Crystal, Symmetry, Case, Theory, Remark, Result
P21/c monoclinic phase of HfO2 with Ca dopants at 3.12% of cation sites and charge-neutralizing O vacancies at 1.56% of sites, -, "on a (001) polar-phase template at -3% epitaxial strain, in its own energetically favored orientation, one Hf31CaO63 quasirandom configuration", HSE06 on r2SCAN+rVV10 geometries, not checked against measurements, highest filled level relative to the polar Pca21 film's (aligned at the anions) -0.09 eV; lowest empty level relative to the polar Pca21 film's (aligned at the anions) 0.07 eV
gaseous RhCp(NH3)⁻, -, "rearranged, anion of: ammine(cyclopentadienyl)rhodium", ωB97M-V//ωB97X-D3(BJ), the ion is at best metastable, ground-state spin multiplicity 2
Ir3Sn7, "Im-3m, #229", r2SCAN lattice parameters and atomic positions, r2SCAN + spin-orbit coupling, -, product ρλ of resistivity and mean free path (constant mean free path) 95.4 ×10⁻¹⁶ Ω m²
amorphous indium gallium zinc oxide with an atomic ratio of In:Ga:Zn = 1:1:4, -, "O atom (neighbours Ga at 1.94 Å (which has 4 O), Zn at 2.00 Å (4 O), Zn at 2.03 Å (4 O), Zn at 2.09 Å (4 O); 2.73 Å from the defect) at an O vacancy (charge +1; the missing O was bonded to 1 In, 1 Ga and 2 Zn; nearest metals Ga at 1.8 Å, Zn at 2.2 Å, In at 2.5 Å, Zn at 2.6 Å and Zn at 3.2 Å)", HSE06 on r2SCAN geometries, not checked against measurements; a learned potential made the glass; this form is never the stable one in HSE06, isotropic ¹⁷O hyperfine coupling -59.2 MHz; principal ¹⁷O hyperfine value (smallest in size) -46.7 MHz; principal ¹⁷O hyperfine value (middle in size) -46.9 MHz; principal ¹⁷O hyperfine value (largest in size) -83.8 MHz
"dipolar dissociation (DD) channel e + C3F6 → F⁻ + [CF3CFCF]⁺ + e (gas phase, rearranged cation)", -, parent molecule: hexafluoropropene, r2SCAN-D4//ωB97X-D3(BJ), not checked against measurements, thermochemical threshold energy at 0 K 9.30 eV
a-Al2O3 (7.2 OH/nm²), -, "MoO2Cl2 adsorbed on a full inhibitor layer of benzotriazole (bound by benzotriazole + OH* → C6H4N3* + H2O; 3.6 per nm²), 1.11 nm² supercell", transition-state theory on ωB97M-V//r2SCAN+rVV10, not checked against measurements; one patch of a glass that a learned potential made; the slab has a lower form; with estimated vibrations, log10 of the rate constant of molecular desorption in s⁻¹ (250 °C) 12.5
the gas-phase dissociative ionization e⁻ + CHClBr → CHBr⁺ + Cl + 2 e⁻, -, -, PBE0-D3(BJ)//ωB97X-D3(BJ), not checked against measurements, thermochemical threshold energy at 0 K 12.77 eV
the reaction Al(C2H5)I* → Al(C2H5)* + I* on Al-terminated γ-TiAl(110), -, -, harmonic transition-state theory on optB88-vdW//rev-vdW-DF2, the same calculation in rev-vdW-DF2 missed its lab check on barriers, "log10 of the forward rate constant in s⁻¹ (200 °C) 12.0; log10 of the forward rate constant in s⁻¹ (300 °C) 12.1; log10 of the forward rate constant in s⁻¹ (400 °C) 12.1; log10 of the backward rate constant in s⁻¹ (300 °C, per site at unit coverages) 12.1"